When WNi5Al4 (P4/mmm) (-3% biaxial strain in the (001) plane) is calculated with r2SCAN (remark: doubtful), the energy relative to the unstrained cell is 13.55 meV/atom.